Formula; Space group; Case; Theory; Result; observed
FeNi3Al2; P-3m1, #164; -; DFT (r2SCAN); "crystallographic density Dx 6.80 g/cm3; decomposition energy ΔEd (compound minus competing phases) 25 meV/atom; cohesive energy 4.77 eV per atom; density of states at the Fermi level 0.62 per eV per atom"; -
AlIr2O6; P42/mnm, #136; -; DFT (r2SCAN); "crystallographic density Dx 9.33 g/cm3; decomposition energy ΔEd (compound minus competing phases) -9 meV/atom; cohesive energy 5.45 eV per atom; density of states at the Fermi level 0.35 per eV per atom"; -
CsYMnSe3; Cmcm; -; DFT (r2SCAN); "crystallographic density Dx 4.56 g/cm3; decomposition energy ΔEd (compound minus competing phases) -9 meV/atom; cohesive energy 4.30 eV per atom"; -
Tl2HgSiTe4; I-42m, #121; -; r²SCAN+rVV10; "crystallographic density Dx 7.58 g/cm3; decomposition energy ΔEd (compound minus competing phases) -19 meV/atom; cohesive energy 2.79 eV per atom"; density = 7.687 g/cm³ (tetragonal, X-ray density)
TiNbC2; R-3m, #166; -; DFT (r2SCAN); "crystallographic density Dx 6.39 g/cm3; decomposition energy ΔEd (compound minus competing phases) 7 meV/atom; cohesive energy 7.43 eV per atom; density of states at the Fermi level 0.30 per eV per atom"; -
Ni4AlGe3; R3; -; DFT (r2SCAN); "crystallographic density Dx 8.02 g/cm3; decomposition energy ΔEd (compound minus competing phases) 118 meV/atom; cohesive energy 4.48 eV per atom; density of states at the Fermi level 0.41 per eV per atom"; -
KTe3O6F; R-3, #148; -; r²SCAN+rVV10; "crystallographic density Dx 5.07 g/cm3; decomposition energy ΔEd (compound minus competing phases) -8 meV/atom; cohesive energy 3.87 eV per atom"; -
LiCaBr3; P21/m, #11; -; r²SCAN+rVV10; "crystallographic density Dx 3.29 g/cm3; decomposition energy ΔEd (compound minus competing phases) 15 meV/atom; cohesive energy 3.71 eV per atom"; -
Co4Ga3Ge; R3, #146; -; DFT (r2SCAN); "crystallographic density Dx 8.83 g/cm3; decomposition energy ΔEd (compound minus competing phases) 49 meV/atom; cohesive energy 4.01 eV per atom; density of states at the Fermi level 0.77 per eV per atom"; -
Dy3FeSi2; Pnma; -; DFT (r2SCAN); "crystallographic density Dx 7.57 g/cm3; decomposition energy ΔEd (compound minus competing phases) 63 meV/atom; density of states at the Fermi level 0.65 per eV per atom"; -
fluorite-type scandium(II) hydride; -; -; DFT (r2SCAN); "crystallographic density Dx 2.89 g/cm3; decomposition energy ΔEd (compound minus competing phases) -33 meV/atom; cohesive energy 3.64 eV per atom; density of states at the Fermi level 0.22 per eV per atom"; density = 2.851 g/cm³ (X-ray)
gallium monoarsenide; -; -; DFT (r2SCAN); "crystallographic density Dx 5.28 g/cm3; decomposition energy ΔEd (compound minus competing phases) -454 meV/atom; cohesive energy 3.31 eV per atom"; density = 5.32 g/cm³ (cubic, 298 K), cohesive energy = 155 kcal/mol (zincblende)
V2Si4O11; P-1, #2; -; r²SCAN+U; "crystallographic density Dx 3.30 g/cm3; decomposition energy ΔEd (compound minus competing phases) 89 meV/atom"; -
Mg3NiO4; Pm-3m, #221; -; r²SCAN+U+rVV10; "crystallographic density Dx 4.41 g/cm3; decomposition energy ΔEd (compound minus competing phases) -5 meV/atom"; -
Y3RuIn; Pm-3m, #221; -; DFT (r2SCAN); "crystallographic density Dx 5.44 g/cm3; decomposition energy ΔEd (compound minus competing phases) 226 meV/atom; cohesive energy 4.46 eV per atom; density of states at the Fermi level 0.65 per eV per atom"; -
NaVO2; R-3m, #166; -; DFT (r2SCAN); "crystallographic density Dx 4.26 g/cm3; decomposition energy ΔEd (compound minus competing phases) -45 meV/atom"; -
defect chalcopyrite cadmium selenogallate; -; -; r²SCAN+rVV10; "crystallographic density Dx 5.28 g/cm3; decomposition energy ΔEd (compound minus competing phases) -18 meV/atom; cohesive energy 3.33 eV per atom"; density = 5.32 g/cm³ (defect chalcopyrite)
HfMn2Ga5; I4/mmm, #139; -; DFT (r2SCAN); "crystallographic density Dx 8.66 g/cm3; decomposition energy ΔEd (compound minus competing phases) 7 meV/atom; cohesive energy 3.69 eV per atom; density of states at the Fermi level 0.32 per eV per atom"; -
ordered Sn0.5Ge0.5O2; Cmmm, #65; -; DFT (r2SCAN); "crystallographic density Dx 6.62 g/cm3; decomposition energy ΔEd (compound minus competing phases) 51 meV/atom; cohesive energy 4.88 eV per atom"; -
ε-Fe5Al8; -; -; DFT (r2SCAN); "crystallographic density Dx 4.81 g/cm3; decomposition energy ΔEd (compound minus competing phases) 44 meV/atom; cohesive energy 4.21 eV per atom; density of states at the Fermi level 0.39 per eV per atom"; -
hexagonal yttrium trihydroxide; -; -; r²SCAN+rVV10; "crystallographic density Dx 3.91 g/cm3; decomposition energy ΔEd (compound minus competing phases) -28 meV/atom; cohesive energy 4.99 eV per atom"; density = 3.81 g/cm³ (hexagonal)
SrCa(O2)2; P4/mmm; -; DFT (r2SCAN); "crystallographic density Dx 4.08 g/cm3; decomposition energy ΔEd (compound minus competing phases) 77 meV/atom; cohesive energy 4.59 eV per atom"; -
Sc2GeTe4; R-3m; -; r²SCAN+rVV10; "crystallographic density Dx 5.49 g/cm3; decomposition energy ΔEd (compound minus competing phases) 76 meV/atom; cohesive energy 4.19 eV per atom"; -
Sr(VO)2(PO4)2; Fdd2, #43; -; r²SCAN+U; "crystallographic density Dx 3.96 g/cm3; decomposition energy ΔEd (compound minus competing phases) -3 meV/atom"; -
Cu3SiO4; P4/n; -; r²SCAN+U; "crystallographic density Dx 4.90 g/cm3; decomposition energy ΔEd (compound minus competing phases) 126 meV/atom"; -
C17H17O2N; P-1, #2; -; r²SCAN+D4; "crystallographic density Dx 1.27 g/cm3; decomposition energy ΔEd (compound minus competing phases) 175 meV/atom"; -
BaCaNI; R-3m, #166; -; r²SCAN+rVV10; "crystallographic density Dx 4.99 g/cm3; decomposition energy ΔEd (compound minus competing phases) 82 meV/atom; cohesive energy 4.00 eV per atom"; -
Mn2Be3B2; Cmmm; -; DFT (r2SCAN); "crystallographic density Dx 4.53 g/cm3; decomposition energy ΔEd (compound minus competing phases) 112 meV/atom; cohesive energy 4.50 eV per atom; density of states at the Fermi level 0.24 per eV per atom"; -
PbVO3; P4mm, #99; -; r²SCAN+U; "crystallographic density Dx 7.42 g/cm3; decomposition energy ΔEd (compound minus competing phases) 15 meV/atom"; -
Ga2AlAsSe3; Cm, #8; -; r²SCAN+rVV10; "crystallographic density Dx 4.71 g/cm3; decomposition energy ΔEd (compound minus competing phases) 28 meV/atom; cohesive energy 3.70 eV per atom"; -
BaMg2Sb2; P-3m1, #164; -; DFT (r2SCAN); "crystallographic density Dx 4.38 g/cm3; decomposition energy ΔEd (compound minus competing phases) -112 meV/atom; cohesive energy 3.08 eV per atom"; density = 4.47 g/cm³ (Al2CaSi2 type, X-ray density)
Mg4NiPd3; R-3m, #166; spin polarisation off; DFT (r2SCAN); "crystallographic density Dx 6.48 g/cm3; cohesive energy 3.52 eV per atom; density of states at the Fermi level 0.477 per eV per atom"; -